| compound | symmetry | case | functional | remark | result |
|---|---|---|---|---|---|
| Pb(111)–Pb-terminated PbTiO3(100) interface | - | - | r2SCAN+rVV10 with HSE06 band edges | - | electron barrier 1.15 eV |
| CoInTaS3 | P21/m | - | r2SCAN+SOC | - | magnetic anisotropy constant 0.36 MJ/m³; magnetic anisotropy energy 0.28 meV per magnetic atom |
| LiHSeO3 | P212121 | T = 300 K | r2SCAN | - | frequency below which heat is carried in 100 nm grains (50%) 54 cm-1; frequency below which heat is carried in 100 nm grains (90%) 257 cm-1 |
| MnP2O8 | C2/c | - | r2SCAN+U | - | rms displacement at 298 K (O, a) 0.090 Å; rms displacement at 298 K (O, b) 0.097 Å; rms displacement at 298 K (O, c) 0.094 Å |
| R-3m GeSb2Te4(0001) on P42/nmc ZrO2(101) | - | - | r2SCAN+rVV10 with HSE06 band edges | this method missed its lab check | conduction offset (film less substrate) -1.98 eV |
| γ-In2Se3 | P61 | - | r2SCAN+SOC | - | undoped Seebeck coefficient (c, 900 K) -770 μV/K |
| Na8Ga2O7 | P21/c | Co on Ga's site, site 4e at 0.19 0.72 0.15 | r2SCAN with HSE06 band edges | - | classical barrier to nonradiative capture (electron capture at charge +1) 0.28 eV |
| PbBrF(001)/rhombohedral GeTe(11-20) heterojunction | - | - | r2SCAN+rVV10 with HSE06 band edges | this method missed its lab check | conduction offset (film less substrate) -0.29 eV |